First-principles data

According to HSE06, orthorhombic Ba2Cu3S5 (space group Cmmm, #65) (biaxial ε∥ = +2%, (001) plane) has a theoretical energy band gap of 0.00 eV. At the MACE-MPA-0 (machine-learned potential) level, orthorhombic Ni2Al (space group Cmc21, #36) (remark: without LO-TO splitting) shows a highest phonon wavenumber at q = 0 (without LO–TO splitting) of 344 cm⁻¹. At the r2SCAN level, cubic Co7Al (space group Fm-3m, #225) shows a cell volume per atom of 11.1 A^3/atom. According to r2SCAN, monoclinic K6Hg3O (space group C2/m, #12) has a cell volume per atom of 37.1 A^3/atom. According to LDA, cubic NiSiP (space group F-43m, #216) (remark: doubtful: the cell is unstable against strain in DFT) has a second-order elastic constant C11 of 183.4 GPa, a second-order elastic constant C12 of 144.6 GPa and a second-order elastic constant C44 of -32.92 GPa. According to M06-2X, trigonal Al6As5Sb (space group P3m1, #156) (lattice fixed to that of Ga6As5Sb) has a theoretical minimum direct energy gap of 3.555 eV. According to SevenNet-0 (machine-learned potential), tetragonal ZnTiPt6 (space group P4/mmm, #123) has a polycrystalline shear modulus in the Voigt-Reuss-Hill approximation of 46.53 GPa, a Young's modulus E in the Hill approximation of 130.0 GPa, a second-order elastic constant C11 of 258.9 GPa, a second-order elastic constant C12 of 185.0 GPa, a second-order elastic constant C13 of 186.6 GPa and a second-order elastic constant C33 of 249.6 GPa. At the rSCAN level, tetragonal MgScAuPt (space group P4mm, #99) shows a cell volume per atom of 17.7 A^3/atom. At the PBEsol+DMFT level, monoclinic CoInSi (space group P21/m, #11) (biaxial ε∥ = +3%, (010) plane) shows a largest long-lived d-shell local moment in the paramagnetic state of 0.103 Bohr magnetons, a maximum instantaneous local moment of a d shell of 1.338 Bohr magnetons and a quasiparticle mass enhancement of 1.240. According to PET-OMat-S (machine-learned potential), tetragonal BeCdPb2Bi4 (space group I-4, #82) has a bulk modulus B0 of 32 GPa. According to HSE06+D3, ZrP2O6F2 (space group P-3m1) (remark: without LO-TO splitting) has a highest phonon wavenumber at q = 0 (without LO–TO splitting) of 1166 cm⁻¹. According to r2SCAN, Zn2Pb3S3Se2 (space group R-3m) has a ΔEf of -0.60 eV per atom. According to WC+SOC, cubic Si4C3Ge (space group P-43m, #215) has an electronic DOS in a window of about ±0.2 eV centered on the Fermi energy of 0.132 states/eV per atom. According to r2SCAN+rVV10, trigonal ZrMoSe3Te (space group P3m1, #156) (under +1.5% shear between [1-100] and [0001]) has an average nearest-neighbour interatomic distance of 2.650 Å, a minimum distance from Zr to its nearest neighbors of 2.669 Å and a maximum first-shell Zr–neighbour separation r_max of 2.682 Å. According to PBEsol, orthorhombic LaZnAl (space group Imm2, #44) has a theoretical energy band gap of 0.00 eV. At the PBEsol level, orthorhombic Sc3Sb2Se (space group Immm, #71) ([100] axis strained uniaxially by -3.6%) shows a cell volume per atom of 22.5 A^3/atom.